{"compound": "missing oxygen atom in a low-density amorphous InGaZnO4 network of 5.53 g/cm³", "system": "168-atom cell, configuration 8, Fermi energy at the conduction band edge, ½O2 reference", "method": "HISS", "remark": "a learned potential made the glass; not checked against measurements", "formation energy of the most stable site plus percolation barrier for migration, charge +2 [eV]": 5.11}